Calculated properties

## orthorhombic Nb₄Mo₂AlBi (space group Pmmm, #47), (001) face
r2SCAN results
surface energy per unit area: 2.04 J m⁻²

## tetragonal Fe₇Al₈ (space group P4/mmm, #123)
r2SCAN results
density ρ: 5.11 g/cm3
formation energy ΔEcp relative to the most competing phases: 60 meV per atom
cohesive energy: 4.28 eV atom⁻¹
density of states at the Fermi level: 0.57 per eV per atom